Calculated properties

CmSb5O12 (R-3m) by r²SCAN => energy above hull (E_hull) 5 meV atom⁻¹, energy of cohesion 4.63 eV per atom, mass per unit volume 6.96 g/cm^3, net magnetisation 7 μB per formula unit, ΔEf with SOC -1.803 eV per atom